AlAs, (110) film, about 14 Å thick, with P for the outermost As / r²SCAN / calculated band gap 1.2 eV
CdMnS$_{2}$ (No. 160), (11$\bar{2}$0) surface, 4.1 Å film / HSE (remark: not the ground state) / calculated band gap 2.4 eV [experimental value: bulk Mn0.5Cd0.5S (alloy): optical gap = 2.24 eV (powder, direct-gap plot, (αhν)^2, diffuse reflectance Tauc plot)]
Ba4HfSnPb2O12 (I4/mmm) / HSE06@PBE / calculated band gap 1.6 eV
GeBi$_{2}$Te$_{4}$ (No. 166), 2D sheet, 2 layers / GGA-PBE / calculated band gap 0.6 eV [experimental value: bulk GeBi2Te4 (R-3m): band gap = 0.2 eV (0 K)]
cuprite (Cu$_{2}$O), (111) surface, 9.8 Å film / PBE+D3(BJ) / calculated band gap 0.6 eV [experimental value: bulk Cu2O (cuprite, Pn-3m): band gap = 2.1 eV]
VS$_{2}$ (No. 164) / rSCAN / calculated band gap 0.0 eV
MgCdSSe (No. 156) / HSEsol / calculated band gap 2.3 eV
La3Ag4Sn4 (Immm) / GGA-PBEsol / calculated band gap 0.0 eV